Simulation summary

(10-10)-oriented Er6MnTe2 surface in P-62m, No. 189 | r²SCAN | work function Φ 3.02 eV
RuAs in Pnma, (210) surface | r²SCAN | work function Φ 4.94 eV